| Crystal | Space group | Method | Remark | ΔE_mix vs. Fm-3m Fr3Bi and Fm-3m Fr3Sb [meV per atom] |
|---|---|---|---|---|
| francium bismuth antimonide Fr9BiSb2 | Immm | optB88-vdW | doubtful: it includes the strain energy of another functional's geometry | 0.231 |